AsSeCl (P2_1/m, #11) was studied in HSE06+D3(BJ), where its highest phonon frequency at q = 0 for the cell used in the calculation equals 287.5 cm^-1.
Within r2SCAN+D3(BJ), YBrCl2 (P1) is found to have a formation energy from the elements of -2.6 eV/atom.
CuAuAl2O4 (P-6m2, #187) (1 + 1 superlattice) was studied in r²SCAN, where its calculated E_g equals 1.4 eV.
AlGaPBi (Cc, #9) was studied in MS2 (remark: doubtful: it includes the strain energy of another functional's geometry), where its formation energy from the elements equals -0.2 eV/atom.
AlBNP (Pmc2_1, #26) (-1.5% biaxial strain in the (100) plane) was studied in PBEsol, where its frequency of the lowest Γ-point optical mode (negative values denote imaginary frequencies) equals 155.3 cm^-1, its Tr(κ_L)/3 at room temperature equals 60.84 W/m·K and its κ_l,avg (300 K, no isotope scattering) equals 61.43 W/m·K.
nickel orthogermanate (Fd-3m, #227) (+2% biaxial strain in the (001) plane, other dimensions held) was studied in r²SCAN, where its net magnetic moment μ equals 0.6 μ_B/atom.
Within HSE06, AgGaSn (Fmmm, #69) (on the lattice of CuGaSn) is found to have a DOS within ~0.2 eV of E_F of 0.328 states/eV per atom.
P4Te3 (R-3m, #166) (at 1.5 GPa) was studied in rVV10 (remark: without LO-TO splitting), where its ω_max(Γ) equals 318 cm^-1.
Within rMS-RPBEl, post-perovskite MgGeO3 (Cmcm) (-1% biaxial strain in the (010) plane) is found to have a total energy per atom referenced to zero strain of 3.381 meV atom⁻¹ and a mean in-plane stress (negative in compression) of -4.474 GPa.
Within r²SCAN, Sn7C3 (Imm2, #44) is found to have a frequency of the lowest Γ-point optical mode (negative values denote imaginary frequencies) of 24.05 cm^-1.
Within HSE06, MgLaZn2Ga (I-4m2, #119) is found to have a calculated E_g of 0.0 eV.
Within PET-MAD-S 1.6 (machine-learned potential), ordered KAlSe0.5S1.5 (P1, #1) is found to have a formation energy from the elements of -1.5 eV/atom.